2H-LiNbS₂ in P6₃/mmc was studied in r²SCAN, where its average vibrational frequency of the lithium atoms equals 283 cm⁻¹, its average vibrational frequency of the niobium atoms equals 222 cm⁻¹ and its average vibrational frequency of the sulfur atoms equals 297 cm⁻¹.

Within r²SCAN, monoclinic LiCuF₄ in P2₁/c is found to have an average vibrational frequency of the lithium atoms of 299 cm⁻¹, an average vibrational frequency of the copper atoms of 290 cm⁻¹ and an average vibrational frequency of the fluorine atoms of 307 cm⁻¹.

monoclinic Sr₂Mn₂SnO₈ in C2/m was studied in r2SCAN+U, where its average vibrational frequency of the strontium atoms equals 153 cm⁻¹, its average vibrational frequency of the manganese atoms equals 329 cm⁻¹, its average vibrational frequency of the tin atoms equals 208 cm⁻¹ and its average vibrational frequency of the oxygen atoms equals 442 cm⁻¹.

tetragonal ordered HgGe₀.₅Si₀.₅As₂ in I4̄ was studied in r2SCAN+rVV10, where its average phonon frequency ⟨ω⟩ equals 167 cm⁻¹, its Debye temperature from the first moment of the phonon density of states equals 321 K, its maximum phonon gap width Δω_max equals 96 cm⁻¹, its vibrational zero-point energy equals 31.1 meV atom⁻¹ and its cv at 298 K equals 0.232 J g⁻¹ K⁻¹.

Within r²SCAN, orthorhombic RbPdAlF₆ in Pnma is found to have an average vibrational frequency of the rubidium atoms of 61 cm⁻¹, an average vibrational frequency of the palladium atoms of 161 cm⁻¹, an average vibrational frequency of the aluminum atoms of 464 cm⁻¹ and an average vibrational frequency of the fluorine atoms of 308 cm⁻¹.

La2MgPtO6 in P21/c was studied in r²SCAN, where its average vibrational frequency of the lanthanum atoms equals 130 cm⁻¹, its average vibrational frequency of the magnesium atoms equals 344 cm⁻¹, its average vibrational frequency of the platinum atoms equals 199 cm⁻¹ and its average vibrational frequency of the oxygen atoms equals 411 cm⁻¹.

kagome Fe₃Sn₂ in R3̄m was studied in r²SCAN, where its average vibrational frequency of the iron atoms equals 178 cm⁻¹ and its average vibrational frequency of the tin atoms equals 127 cm⁻¹.

Within r²SCAN, rhombohedral Ba₂Nb₁₅O₃₂ in R3̄ is found to have an average vibrational frequency of the barium atoms of 68 cm⁻¹, an average vibrational frequency of the niobium atoms of 232 cm⁻¹ and an average vibrational frequency of the oxygen atoms of 418 cm⁻¹.

Li3AsO4 in Pmn21 was studied in r²SCAN, where its average vibrational frequency of the lithium atoms equals 427 cm⁻¹, its average vibrational frequency of the arsenic atoms equals 329 cm⁻¹ and its average vibrational frequency of the oxygen atoms equals 468 cm⁻¹.

TlSe-type KInS₂ was studied in r²SCAN, where its average vibrational frequency of the potassium atoms equals 109 cm⁻¹, its average vibrational frequency of the indium atoms equals 126 cm⁻¹ and its average vibrational frequency of the sulfur atoms equals 220 cm⁻¹.

trigonal zinc monosulfide in P3m1 was studied in r²SCAN, where its average vibrational frequency of the zinc atoms equals 152 cm⁻¹ and its average vibrational frequency of the sulfur atoms equals 275 cm⁻¹.

Within r2SCAN+rVV10, tetragonal AgHg₂InS₄ in I4̄2m is found to have an average vibrational frequency of the silver atoms of 70 cm⁻¹, an average vibrational frequency of the mercury atoms of 54 cm⁻¹, an average vibrational frequency of the indium atoms of 123 cm⁻¹ and an average vibrational frequency of the sulfur atoms of 245 cm⁻¹.

Within r²SCAN, orthorhombic La₂SnO₅ in Pnma is found to have an average vibrational frequency of the lanthanum atoms of 132 cm⁻¹, an average vibrational frequency of the tin atoms of 200 cm⁻¹ and an average vibrational frequency of the oxygen atoms of 376 cm⁻¹.

cubic V₂₃C₆ in Fm3̄m was studied in r²SCAN, where its average vibrational frequency of the vanadium atoms equals 252 cm⁻¹ and its average vibrational frequency of the carbon atoms equals 527 cm⁻¹.

Within r²SCAN, Gd3NbO7 in C2221 is found to have an average vibrational frequency of the gadolinium atoms of 132 cm⁻¹, an average vibrational frequency of the niobium atoms of 246 cm⁻¹ and an average vibrational frequency of the oxygen atoms of 402 cm⁻¹.

trigonal GaSnAsO₆ in P3̄1c was studied in r²SCAN, where its average vibrational frequency of the gallium atoms equals 251 cm⁻¹, its average vibrational frequency of the tin atoms equals 201 cm⁻¹, its average vibrational frequency of the arsenic atoms equals 321 cm⁻¹ and its average vibrational frequency of the oxygen atoms equals 507 cm⁻¹.

Within r²SCAN, monoclinic CaBO₂(OH) in P2₁/c is found to have an average vibrational frequency of the calcium atoms of 222 cm⁻¹, an average vibrational frequency of the hydrogen atoms of 1685 cm⁻¹, an average vibrational frequency of the boron atoms of 902 cm⁻¹ and an average vibrational frequency of the oxygen atoms of 481 cm⁻¹.

Within r2SCAN+rVV10, rhombohedral CrP₂Se₆ in R3 is found to have an average vibrational frequency of the chromium atoms of 204 cm⁻¹, an average vibrational frequency of the phosphorus atoms of 355 cm⁻¹ and an average vibrational frequency of the selenium atoms of 131 cm⁻¹.

monoclinic CsVS₂ in C2/c was studied in r2SCAN+rVV10, where its average vibrational frequency of the cesium atoms equals 57 cm⁻¹, its average vibrational frequency of the vanadium atoms equals 281 cm⁻¹ and its average vibrational frequency of the sulfur atoms equals 239 cm⁻¹.

rhombohedral Bi₂ZnFeO₆ in R3 was studied in r2SCAN+U, where its average phonon frequency ⟨ω⟩ equals 275 cm⁻¹, its Debye temperature from the first moment of the phonon density of states equals 527 K, its maximum phonon gap width Δω_max equals 19 cm⁻¹, its vibrational zero-point energy equals 51.1 meV atom⁻¹ and its cv at 298 K equals 0.331 J g⁻¹ K⁻¹.

orthorhombic Y₂FeSbO₇ in Imma was studied in r2SCAN+U, where its average vibrational frequency of the yttrium atoms equals 167 cm⁻¹, its average vibrational frequency of the iron atoms equals 246 cm⁻¹, its average vibrational frequency of the antimony atoms equals 252 cm⁻¹ and its average vibrational frequency of the oxygen atoms equals 438 cm⁻¹.

β-manganese monoboride was studied in r²SCAN, where its average vibrational frequency of the manganese atoms equals 280 cm⁻¹ and its average vibrational frequency of the boron atoms equals 594 cm⁻¹.

B1 strontium monotelluride was studied in r2SCAN+rVV10, where its average vibrational frequency of the strontium atoms equals 106 cm⁻¹ and its average vibrational frequency of the tellurium atoms equals 90 cm⁻¹.

Within r2SCAN+rVV10, tetragonal AgAl₅Se₈ in P4̄2m is found to have an average vibrational frequency of the silver atoms of 79 cm⁻¹, an average vibrational frequency of the aluminum atoms of 308 cm⁻¹ and an average vibrational frequency of the selenium atoms of 149 cm⁻¹.